## Pt (Fm-3m), isolated 0.9 nm thick (111) slab, 4 monolayers
PBEsol results
remark: this method missed its lab check on elements' work functions
work function Φ: 5.83 eV

## TiN (Fm-3m), isolated [110] nanowire with a diameter of 0.49 nm, made, 6 atoms per unit cell, composition Ti<sub>3</sub>N<sub>3</sub>
RPBE on rescaled r2SCAN geometries results
remark: this method missed its lab check on elements' work functions
work function Φ: 3.49 eV

## cod/Ru(0001), 1.59 nm² cell, cod: 1,5-cyclooctadiene
rev-vdW-DF2 results
remark: lies above a mixture of thinner and denser layers in rev-vdW-DF2
work function Φ at 2.5 nm⁻²: 3.34 eV
average Bader charge per adsorbate at a coverage of 2.5 nm⁻²: -0.48 e

## W lattice-matched in-plane to an Rh(100) substrate, 1 monolayer
r2SCAN+rVV10 results
Φ: 5.28 eV
nearest-neighbor distance from the first layer to substrate Rh: 2.69 Å
net Bader charge per atom of the first layer: 0.34 e
top-layer spin magnetic moment per atom (Hirshfeld, absolute value): 0.00 Bohr magnetons
top-layer d-band center, ε<sub>d</sub> − E<sub>F</sub>: -0.14 eV

## NO adlayer on the Mo(321) surface, A = 1.11 nm²
rev-vdW-DF2 results
remark: at best metastable in rev-vdW-DF2
work function Φ at 0.9 nm⁻²: 4.65 eV
average Bader charge per adsorbate at a coverage of 0.9 nm⁻²: -1.45 e
work function Φ at 3.6 nm⁻²: 5.33 eV
average Bader charge per adsorbate at a coverage of 3.6 nm⁻²: -1.32 e

## Si-terminated C49-TiSi<sub>2</sub>(021) (unit cell with a < c < b) with an adsorbed layer of SiCl, A = 1.36 nm²
rev-vdW-DF2 results
work function Φ at 0.7 nm⁻²: 5.01 eV
average Bader charge per adsorbate at a coverage of 0.7 nm⁻²: -0.27 e
work function Φ at 3.7 nm⁻²: 5.20 eV
average Bader charge per adsorbate at a coverage of 3.7 nm⁻²: -0.25 e
work function Φ at 7.4 nm⁻²: 5.45 eV
average Bader charge per adsorbate at a coverage of 7.4 nm⁻²: -0.14 e

## AlRu (Pm-3m), isolated [111] nanowire with a diameter of 0.57 nm, made, 10 atoms per unit cell, composition Al<sub>5</sub>Ru<sub>5</sub>
PBEsol on rescaled r2SCAN geometries results
remark: this method missed its lab check on elements' work functions
work function Φ: 4.47 eV

## Cu (Fm-3m), free-standing 0.41 nm thick (111) film, 2 atomic layers
PBEsol on rescaled r2SCAN geometries results
remark: this method missed its lab check on elements' work functions
work function Φ: 4.86 eV

## NbAs (I41md), free-standing 1.21 nm thick (100) film, 7 atomic layers
r2SCAN results
remark: this method missed its lab check on elements' work functions; magnetic here, unlike the bulk, perhaps spuriously
work function Φ: 4.65 eV

## adlayer of CH<sub>3</sub>O on the Si-terminated (10-12) surface of TaSi<sub>2</sub>, A = 1.53 nm²
rev-vdW-DF2 results
remark: the surface itself rearranges; lies above a mixture of thinner and denser layers in rev-vdW-DF2
work function Φ at 7.9 nm⁻²: 3.07 eV
average Bader charge per adsorbate at a coverage of 7.9 nm⁻²: -0.82 e

## Nb (Im-3m), isolated 0.47 nm thick (110) slab, 2 monolayers
r2SCAN results
remark: this method missed its lab check on elements' work functions
work function Φ: 4.48 eV

## Rh (Fm-3m), free-standing 0.66 nm thick (111) film, 3 atomic layers, with 8 F atoms/nm² adsorbed in an ordered layer on the top face
RPBE on rescaled r2SCAN geometries results
remark: this method missed its lab check on elements' work functions
(Φ<sub>top</sub> + Φ<sub>bottom</sub>)/2: 5.69 eV

## pseudomorphic Fe on monolayer h-BN, 2-monolayer film
r2SCAN+rVV10 results
Φ: 5.20 eV
nearest-neighbor distance from the first layer to substrate N: 2.17 Å
net Bader charge per atom of the first layer: 0.15 e
top-layer spin magnetic moment per atom (Hirshfeld, absolute value): 2.85 Bohr magnetons
top-layer d-band center, ε<sub>d</sub> − E<sub>F</sub>: -1.11 eV

## PtAl (P213), free-standing 1.13 nm thick (111) film, 16 atomic layers, unlike faces with the top one Pt-terminated and cut 0.87 Å above the next Al layer
RPBE on rescaled r2SCAN geometries results
remark: this method missed its lab check on elements' work functions
(Φ<sub>top</sub> + Φ<sub>bottom</sub>)/2: 4.57 eV

## adsorbed layer of Nb atoms on Si-terminated NbSi<sub>2</sub>(10-12), A = 1.53 nm²
rev-vdW-DF2 results
remark: the surface itself rearranges; at best metastable in rev-vdW-DF2; may be far too high, as forms that rebuild the surface were set aside
work function Φ at 16.9 nm⁻²: 4.07 eV
average Bader charge per adsorbate at a coverage of 16.9 nm⁻²: 0.26 e

## ScAl<sub>3</sub> (Pm-3m), isolated [100] nanowire with a diameter of 1.3 nm, made, 32 atoms per unit cell, composition Al<sub>24</sub>Sc<sub>8</sub>
r2SCAN results
remark: this method missed its lab check on elements' work functions
work function Φ: 3.88 eV

## TiSi (Pnma), isolated [001] nanowire with a diameter of 0.55 nm, made, 8 atoms per unit cell, composition Ti<sub>4</sub>Si<sub>4</sub>
RPBE on rescaled r2SCAN geometries results
remark: this method missed its lab check on elements' work functions
work function Φ: 3.93 eV

## adsorbed layer of I atoms on Al-terminated Ni<sub>2</sub>Al<sub>3</sub>(10-11), A = 1.21 nm²
rev-vdW-DF2 results
work function Φ at 3.3 nm⁻²: 4.57 eV
average Bader charge per adsorbate at a coverage of 3.3 nm⁻²: -0.71 e
work function Φ at 4.1 nm⁻²: 4.66 eV
average Bader charge per adsorbate at a coverage of 4.1 nm⁻²: -0.69 e
work function Φ at 5.0 nm⁻²: 4.70 eV
average Bader charge per adsorbate at a coverage of 5.0 nm⁻²: -0.68 e

## an adlayer of NH2 on Si-terminated Mo5Si3(110), 1.01 nm² cell
rev-vdW-DF2 results
remark: the surface itself rearranges
work function Φ at 15.9 nm⁻²: 2.56 eV

## RhAl (Pm-3m), free-standing 0.74 nm thick (100) film, 5 atomic layers, both faces Al-terminated
PBEsol on rescaled r2SCAN geometries results
remark: this method missed its lab check on elements' work functions
work function Φ: 3.98 eV

## Cp-covered Al/Ir-terminated IrAl(110), A = 1.79 nm²
rev-vdW-DF2 results
remark: a forced packing, past saturation
work function Φ at 4.5 nm⁻²: 4.20 eV
average Bader charge per adsorbate at a coverage of 4.5 nm⁻²: -0.49 e

## Os (P6<sub>3</sub>/mmc), isolated 0.69 nm thick (11-20) slab, 5 monolayers
RPBE on rescaled r2SCAN geometries results
remark: this method missed its lab check on elements' work functions
work function Φ: 4.65 eV

## MoP (P-6m2), isolated 1.11 nm thick (0001) slab, 7 atomic planes, top and bottom surfaces terminated by phosphorus
PBEsol on rescaled r2SCAN geometries results
remark: this method missed its lab check on elements' work functions
work function Φ: 5.45 eV

## Pt lattice-matched in-plane to an Ir(100) substrate, 2-monolayer film
r2SCAN+rVV10 results
Φ: 5.78 eV
nearest-neighbor distance from the first layer to substrate Ir: 2.74 Å
net Bader charge per atom of the first layer: -0.01 e
top-layer spin magnetic moment per atom (Hirshfeld, absolute value): 0.00 Bohr magnetons
top-layer d-band center, ε<sub>d</sub> − E<sub>F</sub>: -2.29 eV